First-principles data

PET-MAD-S 1.6+D3(BJ) (machine-learned potential) predicts that ordered GaSe0.25S0.75 (Cm) has a B0 of 38 GPa.
DFT-r2SCAN gives KIrAu3C6N6 (P312) a formation energy of 0.18 eV per atom.
DFT-PBEsol predicts that BaPtTeS6 (P312) has a B0 of 49 GPa.
DFT-HSE06 predicts that Ta7VAu4 (I4mm) has a mean atomic volume of 17.3 Å³ per atom.
optB88-vdW predicts that Na2YLaO4 (P2/m) has a me* of 0.48 m_0.
B3PW91 gives YGaH4F2 (I4/mmm) a computed band-gap energy of 3.67 eV.
rSCAN predicts that Ca2SOCl2 (C2) has a hole conductivity effective mass (directional harmonic mean) of 1.722 m_0.
PET-OMAD-S (machine-learned potential) predicts that ScBiS2 (C2/c) has a mean atomic volume of 23.8 Å³ per atom.